TiIrSi (Pnma), r2SCAN structure, axes b < a < c by PBEsol + Boltzmann transport with a constant mean free path (remark: the same calculation in r2SCAN missed its lab check) -> apparent carrier density from the size of the mean Hall coefficient at 295 K 18.6 ×10²² cm⁻³, Hall mobility at 295 K per nm of mean free path 0.192 cm²/(V s)
B2 RhTi (Pm-3m, #221), relaxed using the r2SCAN functional by r2SCAN + SOC (remark: the lattice has imaginary phonons at 295 K in one or more functionals) -> product ρλ of resistivity and mean free path (constant mean free path) 5.49 ×10⁻¹⁶ Ω m²